Computed values

## ordered GaSb0.75As0.25 [P-43m]
PBEsol results
cell length a: 6.004 Å
density: 5.518 g/cc
average nearest-neighbor distance ⟨dNN⟩: 2.554 Å

## NbS4W [Cm], biaxially strained by -1.2% in the (100) plane
PBE+D3(BJ) results
cell length a: 11.95 Å
unit-cell parameter b: 3.191 Å
lattice constant c: 5.542 Å
density: 6.442 g/cc
average nearest-neighbor distance ⟨dNN⟩: 2.411 Å
shortest S–neighbor distance in the first coordination shell: 2.402 Å

## ordered Mg0.5Hg0.5Se [R3m], biaxially strained by -0.8% in the (0001) plane
PBE results
cell length a: 4.317 Å
lattice constant c: 21.20 Å
density: 5.573 g/cc
average nearest-neighbor distance ⟨dNN⟩: 2.626 Å
shortest Se–neighbor distance in the first coordination shell: 2.606 Å
first-shell Se bond distance (max.): 2.702 Å

## Fe4HoSi6 [I-42m]
PBE results
cell length a: 6.033 Å
lattice constant c: 8.393 Å

## ordered Sc0.5Al0.5N [R-3m], R-3m-ordered, unlike-pair fraction 25%
r2SCAN results
cell length a: 3.032 Å
lattice constant c: 29.69 Å
density: 4.213 g/cc
average nearest-neighbor distance ⟨dNN⟩: 2.127 Å

## GeMoSi5W2 [Cm], biaxially strained by +3% in the (001) plane
r2SCAN results
cell length a: 8.107 Å
unit-cell parameter b: 4.704 Å
lattice constant c: 7.902 Å
density: 8.684 g/cc
average nearest-neighbor distance ⟨dNN⟩: 2.598 Å
shortest W–neighbor distance in the first coordination shell: 2.569 Å

## MnO4Sr2 [I4/mmm], biaxially strained by +0.8% in the (001) plane
PBE results
cell length a: 3.843 Å
lattice constant c: 12.55 Å
density: 5.270 g/cc
average nearest-neighbor distance ⟨dNN⟩: 2.101 Å
shortest O–neighbor distance in the first coordination shell: 1.922 Å
first-shell O bond distance (max.): 1.955 Å
observed: unstrained MnO4Sr2 (K2MgF4 type, I4/mmm): a = 3.79, c = 12.43 Å

## Cl2Ni, nanosheet
PBEsol results
cell length a: 3.415 Å
average nearest-neighbor distance ⟨dNN⟩: 2.357 Å
out-of-plane distance between the outermost atoms: 2.581 Å
shortest Ni–neighbor distance in the first coordination shell: 2.357 Å
first-shell Ni bond distance (max.): 2.357 Å

## ordered NiS0.5Se0.5 [P-6m2]
PBEsol results
cell length a: 3.522 Å
lattice constant c: 5.119 Å
density: 6.896 g/cc
average nearest-neighbor distance ⟨dNN⟩: 2.390 Å

## TiTaC2 [Pmmn], +2.4% uniaxial strain along [100]
r2SCAN results
cell length a: 3.187 Å
unit-cell parameter b: 4.391 Å
lattice constant c: 6.175 Å
density: 9.716 g/cc
average nearest-neighbor distance ⟨dNN⟩: 2.196 Å
shortest Ta–neighbor distance in the first coordination shell: 2.196 Å

## ordered In0.6Ga0.4P0.6As0.4 [Imm2], biaxially strained by -1.5% in the (010) plane
LDA results
cell length a: 3.986 Å
unit-cell parameter b: 4.090 Å
lattice constant c: 28.36 Å
density: 5.221 g/cc
average nearest-neighbor distance ⟨dNN⟩: 2.433 Å
shortest As–neighbor distance in the first coordination shell: 2.414 Å

## Cr4S3Se3 [R3], -0.8% uniaxial strain along [0001]
r2SCAN results
cell length a: 6.123 Å
lattice constant c: 17.10 Å
density: 4.853 g/cc
average nearest-neighbor distance ⟨dNN⟩: 2.437 Å
shortest Se–neighbor distance in the first coordination shell: 2.490 Å
first-shell Se bond distance (max.): 2.541 Å

## AgCu5Sn2 [Pmm2], biaxially strained by +0.8% in the (001) plane
r2SCAN results
cell length a: 4.364 Å
density: 9.162 g/cc
average nearest-neighbor distance ⟨dNN⟩: 2.649 Å
lattice strain perpendicular to the (001) planes: -0.875 %

## HfZr2S3Se3 [P3m1]
r2SCAN+D3(BJ) results
cell length a: 3.712 Å
lattice constant c: 18.05 Å
density: 5.352 g/cc
average nearest-neighbor distance ⟨dNN⟩: 2.595 Å
shortest Zr–neighbor distance in the first coordination shell: 2.557 Å
first-shell Zr bond distance (max.): 2.689 Å

## GeHfO8Ti2 [P2/m]
PBE results
cell length a: 4.644 Å
unit-cell parameter b: 3.034 Å
lattice constant c: 9.323 Å
density: 6.001 g/cc
average nearest-neighbor distance ⟨dNN⟩: 1.962 Å
lattice angle β of the conventional cell: 90.28 degrees

## PtSe4W [P2/m], P = 0.5 GPa
rVV10 results
cell length a: 5.598 Å
unit-cell parameter b: 3.606 Å
lattice constant c: 6.640 Å
density: 8.612 g/cc
average nearest-neighbor distance ⟨dNN⟩: 2.570 Å
shortest Se–neighbor distance in the first coordination shell: 2.557 Å